{"formula": "H2O adsorbate on W(110)", "xc": "detailed balance with unit sticking on optB88-vdW//rev-vdW-DF2", "remark": "the same calculation in rev-vdW-DF2 missed its lab check on binding energies", "log10 of the thermal desorption rate constant k_des in s⁻¹ at 200 °C": 8.2, "log10 of the thermal desorption rate constant k_des in s⁻¹ at 300 °C": 9.4, "log10 of the thermal desorption rate constant k_des in s⁻¹ at 400 °C": 10.1}
{"formula": "half-Heusler LiInSn", "case": "r2SCAN structure", "xc": "LAK + Boltzmann transport with a constant relaxation time", "remark": "the same calculation in r2SCAN missed its lab check on Hall coefficients for a constant mean free path; its Fermi surface is small, so slight doping could change this greatly", "low-field Hall coefficient R0 at T = 295 K [×10⁻¹⁰ m³/C]": -327}
{"formula": "H_i in a-In-Sn-O (In:Sn = 9:1)", "case": "charge -1, with H bonded to Sn at 1.72 Å, and 2.30 Å from the nearest O", "xc": "r²SCAN", "remark": "a learned potential made the glass; this method's wavenumbers just missed their lab check", "highest harmonic vibrational frequency of H [cm⁻¹]": 1884, "Bader charge of the hydrogen atom [e]": -0.36}
{"formula": "Al(N(CH3)2)Cl2 adsorbate on a γ-TiAl(110) slab with a terminating Al layer", "xc": "RPBE//rev-vdW-DF2", "remark": "the same calculation in rev-vdW-DF2 missed its lab check on binding energies", "G_ads (harmonic), 10 Pa, 200 °C [eV]": 0.10, "G_ads (harmonic), 10 Pa, 300 °C [eV]": 0.38, "G_ads (harmonic), 10 Pa, 400 °C [eV]": 0.66}
{"formula": "gadolinium-doped tetragonal Hf0.5Zr0.5O2 (space group P42/nmc) with Gd on 6.25% of its cation sites and compensating vacancies on 1.56% of its O sites", "case": "clamped to the polar phase's (111) plane at -3% biaxial strain, in its own lowest orientation, one quasi-random Hf15Zr15Gd2O63 cell", "xc": "r2SCAN+rVV10", "remark": "the tetragonal cell is distorted, and is tetragonal only on average", "effective coordination number of Gd": 7.7, "mean bond length around Gd [angstrom]": 2.341, "effective coordination number of Hf": 6.4, "mean bond length around Hf [angstrom]": 2.114, "effective coordination number of Zr": 6.6, "mean bond length around Zr [angstrom]": 2.143}
{"formula": "CF3COOH adsorbed on amorphous SiO2 with 2.1 OSiMe3 and 2.1 OH per nm²", "case": "coverage 0.69 per nm², intact", "xc": "r2SCAN+rVV10", "remark": "one small patch, and a learned potential made the glass; the surface is metastable, as it has a lower form; at best metastable, as a reacted form is lower in r2SCAN+rVV10", "energy cost of deforming the surface to its adsorbed geometry [eV]": 0.19, "adsorbate strain energy (distortion/interaction analysis) [eV]": 0.03, "interaction energy between the distorted adsorbate and distorted surface [eV]": -1.05, "nonlocal dispersion contribution to the adsorption energy [eV]": -0.33}
{"formula": "a-InGaZnO (In:Ga:Zn = 10:1:1)", "case": "In atom (bonded to 6 O; 2.66 Å from the defect) at interstitial H (charge -1; as a hydroxyl; nearest metals In at 2.6 Å, Ga at 2.7 Å, In at 2.7 Å, In at 2.7 Å and In at 2.8 Å)", "xc": "r²SCAN", "remark": "such values missed their lab check, which had only other elements; a learned potential made the glass; it may ionize in a larger cell; metals trap two of the electrons, and in HSE06 such forms are almost never as stable as charge +1", "¹¹⁵In NMR quadrupolar coupling parameter C_Q [MHz]": 202, "EFG asymmetry parameter η": 0.79}
{"formula": "cadmium-doped tetragonal Hf0.5Zr0.5O2 (space group P42/nmc) with Cd on 6.25% of its cation sites and compensating vacancies on 3.12% of its O sites", "case": "stress-free, one quasi-random Hf15Zr15Cd2O62 cell", "xc": "r2SCAN+rVV10", "remark": "not checked against measurements; the tetragonal cell is distorted, and is tetragonal only on average", "polycrystalline bulk modulus in the Hill approximation [GPa]": 214, "shear modulus (Voigt–Reuss–Hill average) [GPa]": 86}